Relaxed structures from a DFT study of these cases:
- H2 adsorbed on a full inhibitor layer of trimethoxy(propyl)silane (bound by Si(nPr)(OMe)3 → SiC5H13O2* + CH3O*; 1.3 per nm²) on bare C54-TiSi2(001)
- the reaction C5H13O2Si* + H2 → C5H14O2Si + H* at a full inhibitor layer of trimethoxy(propyl)silane (bound by Si(nPr)(OMe)3 → SiC5H13O2* + CH3O*; 1.3 per nm²) on bare C54-TiSi2(001)

They can include metastable forms and reference structures, such as a clean host or a free molecule. Learned potentials proposed many of the starting structures, and made any amorphous part.

A slab (C12H34O6Si66Ti32), relaxed in r2SCAN+rVV10 with the first 48 atoms held:
150
Lattice="12.5473 0 0 -1.763 12.492 0 0 0 27.5" pbc="T T F"
Si 4.962 0.254 6
Ti 2.242 0.781 6
Si 12.07 1.307 6
Si 9.447 1.816 6
Ti 6.727 2.342 6
Si 4.008 2.869 6
Si 1.384 3.377 6
Ti 11.212 3.904 6
Si 8.493 4.43 6
Si 5.869 4.939 6
Ti 3.15 5.465 6
Si 0.43 5.992 6
Si 10.354 6.5 6
Ti 7.634 7.027 6
Si 4.915 7.553 6
Si 2.292 8.062 6
Ti -0.428 8.588 6
Si 9.4 9.115 6
Si 6.776 9.623 6
Ti 4.057 10.15 6
Si 1.338 10.676 6
Si -1.286 11.184 6
Ti 8.542 11.711 6
Si 5.822 12.238 6
Ti 0 0 8.127
Si 9.828 0.527 8.127
Si 7.204 1.035 8.127
Ti 4.485 1.562 8.127
Si 1.765 2.088 8.127
Si 11.689 2.596 8.127
Ti 8.97 3.123 8.127
Si 6.25 3.65 8.127
Si 3.627 4.158 8.127
Ti 0.907 4.684 8.127
Si 10.735 5.211 8.127
Si 8.112 5.719 8.127
Ti 5.392 6.246 8.127
Si 2.673 6.773 8.127
Si 0.049 7.281 8.127
Ti 9.877 7.808 8.127
Si 7.158 8.334 8.127
Si 4.534 8.842 8.127
Ti 1.815 9.369 8.127
Si -0.905 9.896 8.127
Si 9.019 10.404 8.127
Ti 6.299 10.931 8.127
Si 3.58 11.457 8.127
Si 0.956 11.965 8.127
Si 9.845 4.244 10.222
Ti -0.862 6.239 10.236
Si 0.923 8.319 10.242
Ti 8.112 9.38 10.24
Si 9.875 11.416 10.248
Ti 6.274 0.001 10.257
Si 3.542 0.547 10.336
Si 0.949 1.071 10.295
Si 8.073 2.062 10.261
Si 5.426 2.553 10.288
Ti 2.719 3.129 10.253
Si -0.027 3.66 10.31
Ti 7.156 4.701 10.29
Si 4.48 5.198 10.275
Si 1.858 5.674 10.288
Si 8.932 6.791 10.323
Si 6.32 7.338 10.277
Si 10.819 8.793 10.264
Si 5.363 9.922 10.316
Si 2.725 10.445 10.264
Ti 0.012 10.938 10.315
Si 7.24 11.938 10.324
Ti 10.763 1.538 10.355
Ti 3.601 7.785 10.359
Si 10.259 3.11 12.228
Si 7.669 3.252 12.305
Si 6.58 6.12 12.318
Si 3.074 9.268 12.319
Si 0.494 9.444 12.331
Si 5.79 1.288 12.401
Ti 4.982 3.878 12.393
Si -0.378 4.974 12.395
Ti 1.334 7.005 12.377
Si 11.135 7.503 12.357
Si 8.526 8.146 12.422
Ti 10.393 10.091 12.381
Si 7.697 10.617 12.43
Si 5.06 11.248 12.427
Si -0.552 12.354 12.378
Si 11.216 0.027 12.486
Ti 8.563 0.829 12.522
Si 3.099 1.923 12.464
Ti 0.399 2.391 12.535
Si 2.277 4.362 12.466
Ti 5.866 8.646 12.529
Ti 9.356 5.485 12.612
Si 3.961 6.344 12.581
Ti 2.241 11.725 12.62
H 10.035 9.739 14.327
O 9.15 5.538 14.442
H 10.739 10.106 14.368
O 2.099 11.788 14.438
Si 10.977 0.857 14.599
O 9.315 1.248 14.6
O 12.005 2.223 14.566
H 1.217 7.366 14.596
O 5.52 8.284 14.588
H 4.665 4.151 14.839
Si 4.229 7.151 14.761
H 6.31 4.853 15.071
H 8.758 3.143 15.249
H 11.317 4.048 15.281
H 2.904 9.141 15.316
H 7.58 1.834 15.535
C 8.638 2.098 15.546
C 5.317 4.739 15.517
C 8.873 6.335 15.545
H 7.878 6.795 15.454
H 6.975 9.424 15.476
C 3.934 0.03 15.612
H 3.251 0.891 15.574
C 12.024 3.262 15.563
H 0.485 3.674 15.602
H 9.61 7.146 15.638
C 1.52 7.532 15.649
H -0.983 11.881 15.621
C 2.929 8.116 15.709
C 5.94 9.137 15.667
H 0.482 9.417 15.746
H 5.312 10.03 15.696
H 4.952 0.413 15.767
O 4.725 5.984 15.827
H 1.491 6.539 16.109
H -0.532 8.027 16.168
H 9.075 11.507 16.158
C 9.569 12.485 16.22
C 0.471 8.45 16.258
H 5.4 4.162 16.44
H 9.045 1.934 16.547
H 11.758 2.843 16.538
H 8.895 5.74 16.468
H 1.899 11.898 16.473
C -1.482 12.301 16.503
H 5.872 8.592 16.611
H 0.747 0.788 16.657
H 3.243 8.186 16.759
H 10.851 0.508 17.062
H 0.679 8.627 17.316
H 10.909 10.413 17.552
C -1.224 11.411 17.711
H -0.156 11.299 17.906
H 10.856 11.825 18.609

A slab (C12H34O6Si66Ti32), relaxed in r2SCAN+rVV10 with the first 48 atoms held:
150
Lattice="12.5473 0 0 -1.763 12.492 0 0 0 27.5" pbc="T T F"
Si 4.962 0.254 6
Ti 2.242 0.781 6
Si 12.07 1.307 6
Si 9.447 1.816 6
Ti 6.727 2.342 6
Si 4.008 2.869 6
Si 1.384 3.377 6
Ti 11.212 3.904 6
Si 8.493 4.43 6
Si 5.869 4.939 6
Ti 3.15 5.465 6
Si 0.43 5.992 6
Si 10.354 6.5 6
Ti 7.634 7.027 6
Si 4.915 7.553 6
Si 2.292 8.062 6
Ti -0.428 8.588 6
Si 9.4 9.115 6
Si 6.776 9.623 6
Ti 4.057 10.15 6
Si 1.338 10.676 6
Si -1.286 11.184 6
Ti 8.542 11.711 6
Si 5.822 12.238 6
Ti 0 0 8.127
Si 9.828 0.527 8.127
Si 7.204 1.035 8.127
Ti 4.485 1.562 8.127
Si 1.765 2.088 8.127
Si 11.689 2.596 8.127
Ti 8.97 3.123 8.127
Si 6.25 3.65 8.127
Si 3.627 4.158 8.127
Ti 0.907 4.684 8.127
Si 10.735 5.211 8.127
Si 8.112 5.719 8.127
Ti 5.392 6.246 8.127
Si 2.673 6.773 8.127
Si 0.049 7.281 8.127
Ti 9.877 7.808 8.127
Si 7.158 8.334 8.127
Si 4.534 8.842 8.127
Ti 1.815 9.369 8.127
Si -0.905 9.896 8.127
Si 9.019 10.404 8.127
Ti 6.299 10.931 8.127
Si 3.58 11.457 8.127
Si 0.956 11.965 8.127
Ti 2.718 3.128 10.249
Si 9.843 4.247 10.222
Ti -0.863 6.241 10.235
Si 0.923 8.315 10.242
Ti 8.112 9.379 10.238
Si 9.876 11.415 10.248
Ti 6.277 -0.001 10.256
Si 3.544 0.546 10.335
Si 0.948 1.07 10.296
Si 8.074 2.062 10.262
Si 5.428 2.552 10.286
Si -0.027 3.66 10.309
Ti 7.157 4.7 10.291
Si 4.479 5.194 10.274
Si 1.857 5.675 10.292
Si 8.931 6.795 10.327
Si 6.319 7.339 10.279
Si 10.819 8.796 10.263
Si 5.365 9.921 10.32
Si 2.728 10.441 10.265
Ti 0.012 10.943 10.309
Si 7.241 11.937 10.325
Ti 10.763 1.537 10.354
Ti 3.601 7.783 10.361
Si 10.267 3.115 12.227
Si 7.681 3.255 12.305
Si 6.58 6.12 12.316
Si 11.118 7.506 12.35
Si 3.079 9.27 12.325
Si 0.506 9.463 12.313
Si 5.796 1.289 12.396
Ti 4.987 3.872 12.394
Si -0.377 4.974 12.391
Ti 1.324 7.01 12.394
Si 8.518 8.158 12.434
Ti 10.401 10.094 12.383
Si 7.697 10.61 12.432
Si 5.069 11.248 12.431
Si -0.548 12.352 12.382
Si 11.217 0.026 12.487
Ti 8.566 0.83 12.522
Si 3.104 1.921 12.456
Ti 0.404 2.393 12.534
Si 2.278 4.352 12.464
Ti 5.861 8.641 12.537
Ti 9.354 5.487 12.617
Si 3.943 6.315 12.568
Ti 2.245 11.728 12.617
H 10.168 9.708 14.344
O 9.153 5.554 14.449
H 1.214 7.767 14.389
H 10.818 10.164 14.358
O 2.023 11.804 14.422
Si 10.999 0.871 14.595
O 9.337 1.262 14.595
O 12.031 2.23 14.575
O 5.449 8.246 14.595
H 4.685 4.054 14.763
Si 4.226 7.049 14.756
H 6.349 4.738 14.964
H 11.331 4.069 15.244
H 8.757 3.131 15.292
H 1.483 6.217 15.25
C 5.364 4.629 15.429
C 1.471 7.307 15.368
H 2.538 0.567 15.459
C 12.037 3.292 15.55
C 8.864 6.362 15.543
H 9.443 7.296 15.509
H 8.474 10.754 15.512
H 7.612 1.792 15.58
C 8.664 2.078 15.571
H 0.497 3.706 15.587
H 7.798 6.632 15.559
H 2.856 8.935 15.634
H 6.944 9.194 15.629
H 5.375 10.043 15.628
C 1.703 12.482 15.587
C 5.864 9.069 15.697
O 4.792 5.871 15.775
C 2.849 7.846 15.762
H 4.266 0.696 15.855
H -0.62 7.341 15.938
H 10.606 12.093 16.116
C 9.579 12.472 16.204
H 5.463 4.031 16.339
C 0.34 7.72 16.299
H 0.276 8.81 16.359
C 8.608 11.311 16.445
H 1.568 11.779 16.418
H 11.767 2.895 16.531
H 9.103 5.842 16.481
H 9.099 1.903 16.559
H 5.608 8.581 16.64
H 7.618 11.71 16.691
H 3.036 7.638 16.823
H 11.353 0.659 17.066
H 0.508 7.336 17.308
H 10.04 9.915 17.276
C 9.078 10.363 17.541
H 8.367 9.55 17.705
H 9.21 10.891 18.489

A slab (C12H32O6Si66Ti32), relaxed in r2SCAN+rVV10 with the first 48 atoms held:
148
Lattice="12.5473 0 0 -1.763 12.492 0 0 0 27.5" pbc="T T F"
Si 4.962 0.254 6
Ti 2.242 0.781 6
Si 12.07 1.307 6
Si 9.447 1.816 6
Ti 6.727 2.342 6
Si 4.008 2.869 6
Si 1.384 3.377 6
Ti 11.212 3.904 6
Si 8.493 4.43 6
Si 5.869 4.939 6
Ti 3.15 5.465 6
Si 0.43 5.992 6
Si 10.354 6.5 6
Ti 7.634 7.027 6
Si 4.915 7.553 6
Si 2.292 8.062 6
Ti -0.428 8.588 6
Si 9.4 9.115 6
Si 6.776 9.623 6
Ti 4.057 10.15 6
Si 1.338 10.676 6
Si -1.286 11.184 6
Ti 8.542 11.711 6
Si 5.822 12.238 6
Ti 0 0 8.127
Si 9.828 0.527 8.127
Si 7.204 1.035 8.127
Ti 4.485 1.562 8.127
Si 1.765 2.088 8.127
Si 11.689 2.596 8.127
Ti 8.97 3.123 8.127
Si 6.25 3.65 8.127
Si 3.627 4.158 8.127
Ti 0.907 4.684 8.127
Si 10.735 5.211 8.127
Si 8.112 5.719 8.127
Ti 5.392 6.246 8.127
Si 2.673 6.773 8.127
Si 0.049 7.281 8.127
Ti 9.877 7.808 8.127
Si 7.158 8.334 8.127
Si 4.534 8.842 8.127
Ti 1.815 9.369 8.127
Si -0.905 9.896 8.127
Si 9.019 10.404 8.127
Ti 6.299 10.931 8.127
Si 3.58 11.457 8.127
Si 0.956 11.965 8.127
Ti 2.721 3.126 10.25
Si 9.846 4.241 10.225
Si 10.816 8.805 10.249
Ti 8.108 9.378 10.234
Si 9.872 11.421 10.241
Ti 6.276 0 10.279
Si 3.541 0.549 10.333
Si 0.952 1.067 10.3
Si 8.069 2.072 10.265
Si 5.425 2.571 10.27
Si -0.024 3.648 10.306
Ti 7.16 4.702 10.282
Si 4.476 5.199 10.273
Si 1.856 5.674 10.295
Ti -0.86 6.24 10.265
Si 8.93 6.794 10.323
Si 6.322 7.33 10.282
Si 0.92 8.323 10.251
Si 5.363 9.909 10.308
Si 2.723 10.444 10.269
Ti 0.013 10.943 10.295
Si 7.239 11.935 10.325
Ti 10.756 1.535 10.358
Ti 3.597 7.784 10.352
Si 10.283 3.117 12.235
Si 7.688 3.278 12.309
Si 6.602 6.099 12.325
Si 11.112 7.574 12.343
Si 3.106 9.267 12.323
Si 0.526 9.492 12.328
Si 5.764 1.36 12.364
Ti 4.976 3.885 12.396
Si -0.324 4.92 12.395
Ti 1.323 7.011 12.391
Si 8.519 8.154 12.424
Ti 10.385 10.096 12.353
Si 7.716 10.599 12.441
Si 5.114 11.191 12.415
Si -0.535 12.331 12.374
Si 11.215 0.012 12.475
Ti 8.557 0.834 12.51
Si 3.095 1.92 12.465
Ti 0.405 2.372 12.541
Si 2.289 4.349 12.467
Ti 5.868 8.633 12.535
Ti 9.369 5.492 12.609
Si 3.966 6.357 12.56
Ti 2.26 11.732 12.623
O 9.241 5.594 14.442
H 1.188 7.712 14.415
O 2.34 11.836 14.441
Si 10.951 0.8 14.592
O 9.305 1.259 14.578
O 12.009 2.14 14.603
O 5.493 8.273 14.604
Si 4.24 7.104 14.747
H 4.655 4.093 14.782
H 6.322 4.767 14.981
H 10.533 10.711 15.224
H 1.301 0.204 15.35
H 8.823 3.15 15.293
H 11.369 3.983 15.319
H 1.556 6.216 15.326
C 5.334 4.668 15.445
C 1.497 7.307 15.403
H 5.666 0.089 15.539
H 7.588 1.885 15.52
C 8.657 2.1 15.549
C 8.949 6.391 15.543
H 9.489 7.348 15.49
H 2.828 8.999 15.544
H 6.929 9.4 15.538
C 12.048 3.174 15.604
H 7.875 6.619 15.587
C 2.811 12.451 15.59
H 4.118 0.952 15.712
H 0.521 3.554 15.656
C 2.862 7.919 15.734
C 5.885 9.125 15.693
H 5.265 10.025 15.694
O 4.769 5.917 15.777
H -0.574 7.266 16.043
C 10.59 11.323 16.137
H 0.21 11.293 16.152
C -0.605 12.016 16.195
C 9.401 12.293 16.166
H 8.464 11.733 16.269
H 5.427 4.08 16.361
C 0.377 7.705 16.354
H 0.259 8.792 16.372
H 9.046 1.88 16.547
H 9.234 5.883 16.475
H 2.575 11.851 16.478
H 11.762 2.762 16.576
H 5.777 8.587 16.637
H 3.079 7.778 16.8
H 10.502 10.616 16.969
H 1.259 0.104 17.117
H 11.234 0.445 17.053
H 0.598 7.372 17.371

A slab (C7H20O4Si65Ti32), relaxed in r2SCAN+rVV10 with the first 48 atoms held:
128
Lattice="12.5473 0 0 -1.763 12.492 0 0 0 27.5" pbc="T T F"
Si 4.962 0.254 6
Ti 2.242 0.781 6
Si 12.07 1.307 6
Si 9.447 1.816 6
Ti 6.727 2.342 6
Si 4.008 2.869 6
Si 1.384 3.377 6
Ti 11.212 3.904 6
Si 8.493 4.43 6
Si 5.869 4.939 6
Ti 3.15 5.465 6
Si 0.43 5.992 6
Si 10.354 6.5 6
Ti 7.634 7.027 6
Si 4.915 7.553 6
Si 2.292 8.062 6
Ti -0.428 8.588 6
Si 9.4 9.115 6
Si 6.776 9.623 6
Ti 4.057 10.15 6
Si 1.338 10.676 6
Si -1.286 11.184 6
Ti 8.542 11.711 6
Si 5.822 12.238 6
Ti 0 0 8.127
Si 9.828 0.527 8.127
Si 7.204 1.035 8.127
Ti 4.485 1.562 8.127
Si 1.765 2.088 8.127
Si 11.689 2.596 8.127
Ti 8.97 3.123 8.127
Si 6.25 3.65 8.127
Si 3.627 4.158 8.127
Ti 0.907 4.684 8.127
Si 10.735 5.211 8.127
Si 8.112 5.719 8.127
Ti 5.392 6.246 8.127
Si 2.673 6.773 8.127
Si 0.049 7.281 8.127
Ti 9.877 7.808 8.127
Si 7.158 8.334 8.127
Si 4.534 8.842 8.127
Ti 1.815 9.369 8.127
Si -0.905 9.896 8.127
Si 9.019 10.404 8.127
Ti 6.299 10.931 8.127
Si 3.58 11.457 8.127
Si 0.956 11.965 8.127
Si 8.069 2.079 10.244
Ti 2.715 3.12 10.247
Si 10.796 8.857 10.245
Ti 8.109 9.377 10.24
Si 3.549 0.537 10.332
Si 0.964 1.026 10.292
Ti 10.746 1.557 10.32
Si 5.411 2.59 10.262
Si -0.031 3.634 10.275
Si 9.877 4.189 10.27
Ti 7.174 4.691 10.305
Si 4.472 5.205 10.275
Si 1.84 5.678 10.289
Ti -0.872 6.245 10.328
Si 8.93 6.8 10.323
Si 6.323 7.322 10.276
Si 0.903 8.343 10.258
Si 5.367 9.88 10.29
Si 2.733 10.438 10.27
Ti 0.026 10.933 10.261
Si 9.867 11.459 10.258
Si 7.246 11.928 10.285
Ti 4.534 12.49 10.308
Ti 3.583 7.789 10.351
Si 10.232 3.011 12.341
Si 7.658 3.194 12.337
Si 6.591 6.098 12.318
Si 11.059 7.696 12.341
Si 3.041 9.247 12.333
Si 0.448 9.517 12.347
Ti 8.534 0.753 12.359
Si 5.693 1.411 12.357
Ti 0.419 2.312 12.449
Ti 4.95 3.9 12.404
Si 2.283 4.376 12.438
Si -0.3 4.8 12.398
Ti 1.286 7.008 12.38
Si 8.488 8.164 12.435
Ti 10.328 10.179 12.383
Si 7.643 10.611 12.437
Si 5.098 11.092 12.387
Si -0.505 12.215 12.376
Si 11.304 0.259 12.468
Si 3.09 1.927 12.467
Si 3.942 6.384 12.548
Ti 5.845 8.592 12.541
Ti 9.383 5.502 12.592
Ti 2.263 11.729 12.62
H 11.808 1.285 13.67
O 9.231 5.655 14.392
H 1.167 7.697 14.395
O 2.188 11.86 14.423
O 5.459 8.26 14.607
H 4.591 4.074 14.725
Si 4.206 7.091 14.747
H 6.274 4.726 14.928
H 1.522 6.184 15.292
C 5.285 4.633 15.391
C 1.462 7.274 15.381
C 8.885 6.352 15.543
H 6.87 9.433 15.527
C 3.613 0.007 15.609
H 2.547 0.269 15.614
H 7.807 6.561 15.558
H 9.414 7.314 15.585
H 2.787 8.968 15.569
H 4.193 0.932 15.724
O 4.738 5.883 15.744
C 2.822 7.884 15.736
C 5.839 9.123 15.695
H 5.187 9.999 15.709
H -0.612 7.22 16.004
H 5.376 4.027 16.294
C 0.334 7.659 16.327
H 9.143 5.768 16.433
H 0.214 8.745 16.359
H 2.055 11.847 16.466
H 5.761 8.577 16.637
H 3.029 7.722 16.801
H 0.547 7.31 17.339

A molecule (C5H14O2Si), relaxed in r2SCAN+rVV10:
22
C5H14O2Si
Si 0.581 0.447 -0.168
C -0.297 -2.503 -1.507
C -0.708 -2.12 -0.09
C 0.316 -1.22 0.613
H -1.016 -3.188 -1.957
H -0.228 -1.625 -2.153
H 0.68 -2.992 -1.511
H -1.679 -1.616 -0.123
H -0.859 -3.029 0.501
H 0.018 -1.039 1.652
H 1.285 -1.73 0.673
C -1.802 1.48 0.479
O -0.838 1.194 -0.524
H -2.598 2.069 0.025
H -2.238 0.562 0.887
H -1.364 2.052 1.303
C 1.906 2.619 0.657
O 1.445 1.304 0.933
H 2.579 2.629 -0.206
H 1.072 3.298 0.456
H 2.45 2.978 1.529
H 1.297 0.43 -1.467

A slab (C7H20O4Si65Ti32), relaxed in r2SCAN+rVV10 with the first 48 atoms held:
128
Lattice="12.5473 0 0 -1.763 12.492 0 0 0 27.5" pbc="T T F"
Si 4.962 0.254 6
Ti 2.242 0.781 6
Si 12.07 1.307 6
Si 9.447 1.816 6
Ti 6.727 2.342 6
Si 4.008 2.869 6
Si 1.384 3.377 6
Ti 11.212 3.904 6
Si 8.493 4.43 6
Si 5.869 4.939 6
Ti 3.15 5.465 6
Si 0.43 5.992 6
Si 10.354 6.5 6
Ti 7.634 7.027 6
Si 4.915 7.553 6
Si 2.292 8.062 6
Ti -0.428 8.588 6
Si 9.4 9.115 6
Si 6.776 9.623 6
Ti 4.057 10.15 6
Si 1.338 10.676 6
Si -1.286 11.184 6
Ti 8.542 11.711 6
Si 5.822 12.238 6
Ti 0 0 8.127
Si 9.828 0.527 8.127
Si 7.204 1.035 8.127
Ti 4.485 1.562 8.127
Si 1.765 2.088 8.127
Si 11.689 2.596 8.127
Ti 8.97 3.123 8.127
Si 6.25 3.65 8.127
Si 3.627 4.158 8.127
Ti 0.907 4.684 8.127
Si 10.735 5.211 8.127
Si 8.112 5.719 8.127
Ti 5.392 6.246 8.127
Si 2.673 6.773 8.127
Si 0.049 7.281 8.127
Ti 9.877 7.808 8.127
Si 7.158 8.334 8.127
Si 4.534 8.842 8.127
Ti 1.814 9.369 8.127
Si -0.905 9.896 8.127
Si 9.019 10.404 8.127
Ti 6.299 10.93 8.127
Si 3.58 11.457 8.127
Si 0.956 11.965 8.127
Si 0.913 8.33 10.246
Si 10.797 8.839 10.246
Ti 8.11 9.369 10.219
Si 9.859 11.453 10.243
Si 3.543 0.542 10.334
Si 0.936 1.057 10.26
Ti 10.754 1.549 10.337
Si 8.074 2.064 10.254
Si 5.418 2.576 10.27
Ti 2.703 3.127 10.25
Si -0.033 3.655 10.267
Si 9.875 4.202 10.271
Ti 7.172 4.693 10.306
Si 4.479 5.2 10.277
Si 1.851 5.682 10.284
Ti -0.87 6.248 10.299
Si 8.929 6.792 10.315
Si 6.32 7.329 10.275
Si 5.364 9.901 10.307
Si 2.724 10.442 10.267
Ti 0.004 10.953 10.337
Si 7.241 11.914 10.309
Ti 4.517 12.487 10.284
Ti 3.591 7.787 10.353
Si 10.304 3.048 12.337
Si 7.706 3.222 12.325
Si 6.592 6.116 12.319
Si 11.07 7.652 12.34
Si 3.087 9.268 12.329
Si 0.496 9.452 12.334
Ti 8.601 0.806 12.435
Si 5.754 1.366 12.361
Ti 0.449 2.37 12.398
Ti 4.981 3.889 12.403
Si 2.311 4.382 12.445
Si -0.273 4.855 12.382
Ti 1.321 7.009 12.381
Si 8.499 8.146 12.414
Ti 10.32 10.145 12.358
Si 7.704 10.554 12.422
Si 5.112 11.165 12.414
Si -0.595 12.402 12.375
Si 11.105 0.095 12.451
Si 3.123 1.928 12.453
Ti 5.858 8.62 12.54
Ti 9.378 5.506 12.598
Si 3.965 6.366 12.558
Ti 2.244 11.728 12.613
H 10.112 0.622 13.683
O 9.219 5.656 14.398
H 1.206 7.688 14.401
O 2.1 11.838 14.413
O 5.476 8.266 14.605
H 4.65 4.063 14.731
Si 4.248 7.073 14.754
H 6.335 4.71 14.922
H 1.564 6.15 15.254
C 5.35 4.621 15.391
C 1.499 7.237 15.375
H 2.898 0.763 15.537
C 8.88 6.361 15.547
H 6.872 9.456 15.529
H 7.805 6.585 15.559
H 9.422 7.316 15.587
H 2.818 8.928 15.607
C 1.904 12.477 15.63
O 4.809 5.874 15.746
C 5.841 9.142 15.689
H 5.186 10.016 15.686
C 2.856 7.842 15.752
H 4.598 0.459 15.967
H -0.577 7.154 15.987
H 5.445 4.017 16.296
C 0.366 7.586 16.328
H 9.128 5.777 16.44
H 0.242 8.669 16.396
H 1.583 11.758 16.392
H 5.756 8.605 16.635
H 3.057 7.659 16.815
H 0.577 7.205 17.33

A slab (C12H34O6Si66Ti32), relaxed in r2SCAN+rVV10 with the first 48 atoms held:
150
Lattice="12.5473 0 0 -1.763 12.492 0 0 0 27.5" pbc="T T F"
Si 4.962 0.254 6
Ti 2.242 0.781 6
Si 12.07 1.307 6
Si 9.447 1.816 6
Ti 6.727 2.342 6
Si 4.008 2.869 6
Si 1.384 3.377 6
Ti 11.212 3.904 6
Si 8.493 4.43 6
Si 5.869 4.939 6
Ti 3.15 5.465 6
Si 0.43 5.992 6
Si 10.354 6.5 6
Ti 7.634 7.027 6
Si 4.915 7.553 6
Si 2.292 8.062 6
Ti -0.428 8.588 6
Si 9.4 9.115 6
Si 6.776 9.623 6
Ti 4.057 10.15 6
Si 1.338 10.676 6
Si -1.286 11.184 6
Ti 8.542 11.711 6
Si 5.822 12.238 6
Ti 0 0 8.127
Si 9.828 0.527 8.127
Si 7.204 1.035 8.127
Ti 4.485 1.562 8.127
Si 1.765 2.088 8.127
Si 11.689 2.596 8.127
Ti 8.97 3.123 8.127
Si 6.25 3.65 8.127
Si 3.627 4.158 8.127
Ti 0.907 4.684 8.127
Si 10.735 5.211 8.127
Si 8.112 5.719 8.127
Ti 5.392 6.246 8.127
Si 2.673 6.773 8.127
Si 0.049 7.281 8.127
Ti 9.877 7.808 8.127
Si 7.158 8.334 8.127
Si 4.534 8.842 8.127
Ti 1.815 9.369 8.127
Si -0.905 9.896 8.127
Si 9.019 10.404 8.127
Ti 6.299 10.931 8.127
Si 3.58 11.457 8.127
Si 0.956 11.965 8.127
Si 9.844 4.25 10.236
Si 0.923 8.323 10.23
Ti 8.088 9.38 10.228
Si 9.866 11.423 10.231
Ti 6.276 0.003 10.276
Si 3.531 0.54 10.339
Si 0.926 1.06 10.29
Ti 10.742 1.581 10.264
Si 8.064 2.062 10.268
Si 5.429 2.561 10.285
Ti 2.711 3.118 10.259
Si -0.023 3.627 10.294
Ti 7.16 4.698 10.297
Si 4.475 5.195 10.277
Si 1.853 5.662 10.286
Ti -0.858 6.236 10.283
Si 8.927 6.802 10.319
Si 6.322 7.329 10.283
Si 10.81 8.824 10.258
Si 5.36 9.915 10.311
Si 2.733 10.439 10.265
Ti 0.023 10.941 10.332
Si 7.227 11.943 10.338
Ti 3.597 7.784 10.36
Si 10.269 3.104 12.248
Si 11.224 0.127 12.254
Si 7.682 3.244 12.319
Si 6.59 6.104 12.332
Si 11.1 7.613 12.346
Si 3.091 9.268 12.328
Si 0.521 9.435 12.307
Si 5.753 1.338 12.395
Ti 4.974 3.885 12.4
Si -0.297 4.86 12.376
Ti 1.319 6.995 12.355
Si 8.523 8.164 12.414
Ti 10.385 10.131 12.41
Si 5.151 11.226 12.418
Ti 8.664 0.835 12.527
Si 3.081 1.949 12.492
Ti 0.339 2.262 12.526
Si 2.283 4.35 12.48
Ti 5.877 8.643 12.534
Si 7.754 10.596 12.46
Si -0.584 12.246 12.453
Ti 9.376 5.513 12.608
Si 3.968 6.366 12.58
Ti 2.246 11.723 12.611
H -1.07 11.195 13.678
O 9.255 5.598 14.441
O 2.033 11.794 14.417
H 1.236 7.22 14.595
O 5.514 8.295 14.598
O 9.379 1.135 14.683
O 12.067 2.101 14.701
H 9.666 12.08 14.723
Si 4.225 7.161 14.762
H 4.664 4.164 14.853
H 7.453 1.702 15.134
H 6.307 4.864 15.095
Si 10.978 0.905 15.189
H 0.636 3.747 15.222
H 11.423 4.025 15.206
H 8.667 2.99 15.334
H 2.84 9.121 15.285
H 2.442 0.417 15.48
C 8.461 1.927 15.483
C -0.333 3.321 15.477
C 5.31 4.753 15.535
C 8.966 6.409 15.534
H 7.902 6.686 15.544
H 9.551 7.339 15.498
H 6.946 9.472 15.476
C 1.51 7.466 15.641
H 0.381 9.305 15.629
C 1.675 12.455 15.582
C 2.896 8.104 15.695
C 5.921 9.158 15.674
H 5.268 10.033 15.709
H 4.153 0.768 15.804
O 4.718 5.999 15.836
H -0.569 7.895 16.115
H 1.516 6.498 16.152
C 0.413 8.366 16.19
H -1.391 11.358 16.351
H 1.655 11.758 16.429
H 8.551 1.655 16.535
H -0.366 3.097 16.543
H 5.387 4.179 16.461
H 9.197 5.888 16.473
H 5.873 8.609 16.617
H 3.204 8.201 16.744
C 10.978 0.895 17.059
H 0.604 8.605 17.24
H 0.576 1.175 17.288
H 10.228 0.154 17.366
C -1.564 11.555 17.411
H 10.637 1.848 17.474
C 12.341 0.511 17.67
H 10.208 10.865 17.753
H -0.642 11.311 17.942
H 12.301 0.683 18.75
